Simulation summary

## lanthanum dititanate, (110) slab, about 12 Å thick (on the ordered crystal's own axes)
DFT-r2SCAN results
EA: 1.81 eV

## TaPdZn2 (P4/mmm), (110) surface, 6.1 Å film
r2SCAN+SOC results
remark: doubtful: the k-mesh, or the interpolation on it, may be too coarse
electronic DOS in a window of about ±0.2 eV centered on the Fermi energy: 0.737 states/eV per atom

## Ba₂Sr₂Zn₃F₁₄ (#143)
DFT-PBEsol results
effective mass of electrons: 0.56 m0

## CsHg₂GaSe₄ (#23)
r2SCAN+SOC results
effective mass of electrons: 0.29 m0